Simulation summary

Within optB88-vdW on rev-vdW-DF2 geometries, an ordered monolayer of the carboxylic acid C12H24O3 (R-COOH → RCOO* + ½ H2, R = 11-hydroxyundecyl) on bare Mo(110) surface (Γ = 3.58 molecules nm⁻², 1/cell) (remark: not checked against measurements; a carboxylate has bent over, and binds through its carbon too) is found to have a reaction energy per molecule (from the uncoated surface and the gas, negative if favourable) of -3.73 eV.